First-principles data

hexagonal Sc4As3Te [P63/mmc]
functional: HSE03
density of states within about 0.4 eV of the Fermi level: 0.265 states/eV per atom